Computed values

| crystal | method | remark | E$_{vf}$ of Ti [eV] |
|---|---|---|---|
| Ti self-diffusion in bulk hcp Ti | r2SCAN | this method missed its lab check; not relaxed in its magnetic state | 2.34 |